* Na2HgSiSeTe3 in Cm: r2SCAN Θ_D (elastic) 140.1 K
* TaRu4Al3 in No. 47: PBEsol Θ_D (elastic) 471.7 K
* MoSiN2 in No. 156: PBEsol Θ_D (elastic) 676.6 K
* Li2Sc2Se3Te in C2: PBEsol Θ_D (elastic) 156.1 K
* VTaP2 in No. 26: PBEsol Θ_D (elastic) 511.8 K
* Nb2WZn in No. 123: PBEsol Θ_D (elastic) 362.4 K
* LaIrRh in Imma: PBEsol Θ_D (elastic) 271.3 K
* ScInAl2N4 in No. 115: PBEsol Θ_D (elastic) 558.9 K